DFT results

With r2SCAN, we obtain for Na5Sn2 in R-3m a total DOS at the Fermi energy calculated with SOC of 0.26 per eV per atom.
With r2SCAN, we obtain for Ca2MgAu7 in P-4m2 a total DOS at the Fermi energy calculated with SOC of 0.36 per eV per atom.
Calculations on La6Co13Pb in I4/mcm with r2SCAN yield a total DOS at the Fermi energy calculated with SOC of 0.65 per eV per atom.
With r2SCAN, we obtain for SrIrGa6 in P4/mmm a total DOS at the Fermi energy calculated with SOC of 0.34 per eV per atom.
Calculations on BaPtIn3 in I4mm with r2SCAN yield a total DOS at the Fermi energy calculated with SOC of 0.49 per eV per atom.
With r2SCAN, we obtain for LaYPt4Sn2 in P-6m2 a total DOS at the Fermi energy calculated with SOC of 0.49 per eV per atom.
With r2SCAN, we obtain for BaMgIr in P4/nmm a total DOS at the Fermi energy calculated with SOC of 0.55 per eV per atom.
Calculations on MgAu4Ga in Cmmm with r2SCAN yield a total DOS at the Fermi energy calculated with SOC of 0.27 per eV per atom.